formula & symmetry & theory & remark & electron band mass [mₑ] \\
\hline
K5AgO2Te & No. 123 & PBEsol & doubtful & 0.55 \\
InAlS2 & No. 15 & PBEsol & - & 0.19 \\